DFT results

Compound; Space group; Case; Method; Remark; Result
Ru11Si5; Pm-3m, no. 221; -; optB88-vdW; -; "density of states within about 0.4 eV of the Fermi level 0.918 states/eV per atom; spin polarisation near the Fermi level -8.88 %; largest spin moment on one atom 0.524 μB"
C8H18N2Se4; C2/m, no. 12; -; optB88-vdW; -; electron effective mass 1.47 m_e
Sc2MnNi3; Cmmm; +0.8% uniaxial strain along [001]; MACE-MPA-0 (machine-learned potential); -; volume 14.5 Å³/atom
NiAs-type niobium(II) sulfide; -; optimized from the NiAs prototype; GGA-PBEsol; -; computed band gap 0.00 eV
Pb5HgSe6; C2/m, no. 12; under biaxial strain of -0.75% in the (001) plane; GGA-PBEsol; doubtful: the gap is so narrow that the bands may be crossed or inverted; computed smallest direct gap 0.551 eV
CrCo3S4; P-43m, no. 215; -; r²SCAN; -; formation energy -0.44 eV/atom
Fe3Pt; Immm, no. 71; -; GGA-PBEsol; -; "lattice constant a 2.873 Å; lattice constant b 4.186 Å; lattice constant c 8.257 Å; density 12.13 g/cm³; mean distance to the nearest neighbour 2.464 Å"
BaAg2ZnSn; Imm2, no. 44; -; HISS; -; density of states within about 0.2 eV of the Fermi level 0.273 states/eV per atom